Calculated properties

According to DFT-r2SCAN, HfTiSb (space group I4/mmm, #139) has a shear elastic modulus of 45 GPa and a Young's modulus of 120 GPa.
According to DFT-r2SCAN, Sn2Sb2Te5 (space group P-3m1, #164) has an energy relative to competing phases of 2 meV atom⁻¹ and an energy of cohesion of 2.74 eV per atom.
At the DFT-r2SCAN level, TiVI6 (space group P-31m, #162) shows a maximum local magnetic moment of 2.37 μ_B, a saturation magnetisation μ_0M_s of 0.00 T and an energy advantage of parallel spin alignment over the best alternative arrangement of -38 meV per magnetic atom.
At the r2SCAN+rVV10 level, InSb3Se6 (space group P21/m, #11) shows a density ρ of 5.73 g/cm3, an energy relative to competing phases of 11 meV atom⁻¹ and an energy of cohesion of 3.09 eV per atom.
At the r2SCAN+U level, NaBeMnF5 (space group C2/c, #15) shows an E_form of -3.19 eV per atom.
At the DFT-HSE06 level, trirutile-type Li2GeF6 shows a total magnetic moment per atom of 0.00 μB/atom.
At the DFT-HSE06 level, Ca6Ge2O (space group P21/c) shows a calculated smallest direct band-gap energy Eg,dir of 1.16 eV.
According to DFT-r2SCAN, Ba4In2Te2Se5 (space group P4/mbm, #127) has a shear elastic modulus of 16 GPa and a Young's modulus of 40 GPa.